DFT results

| Crystal | Symmetry | Case | Functional | Remark | Quadrupole coupling eQVzz/h of ¹⁷O [MHz] |
|---|---|---|---|---|---|
| alpha-quartz SiO2 | P3221 | C on O's site next to interstitial Cu, charge +1, spin 1, about C1 symmetry, nucleus: O with 2 Si at 1.65 to 1.66 Å and 1 Cu at 2.11 Å, 3.56 Å from the atom with the most spin | PBEsol on HSE06 geometries | the ground state is unsure; the sign means little, as η is near 1 | -4.37 |